Computed values

crystal  space group  case  functional  remark  result
Mo3P  I-42m  -3.6% biaxial strain in the (001) plane  TPSS  -  DOS within ~0.4 eV of E_F 0.677 states/eV per atom
RuPt2NiGe4  Pm  -  DFT-PBEsol  -  computed energy band gap 0.00 eV
Ge1 Si6 Sn1  #160  1 GPa  DFT-PBEsol  -  computed min. direct gap 0.190 eV
strontium lead titanium oxide SrPbTi2O6  #123  3 GPa  DFT-PBE  doubtful  electron band mass 0.65 mₑ
barium zirconium titanium oxide Ba3ZrTi2O9  #99  +1.5% isotropic strain within the (001) plane  DFT-r2SCAN  -  computed min. direct gap 2.287 eV
tantalum nitride TaN  #109  -1% isotropic strain within the (001) plane  DFT-PBEsol  -  electron band mass 0.42 mₑ
barium calcium zirconium oxide BaCaZr2O6  #25  -  SevenNet-l3i5 (machine-learned potential)  -  lowest optical-branch frequency at the BZ center (negative for an imaginary mode) 84.60 1/cm
hafnium zirconium nitride HfZr2N3  #11  uniaxially strained by +0.5% along [100]  PET-OMat-S (machine-learned potential)  -  cell volume per atom 12.0 Å^3/atom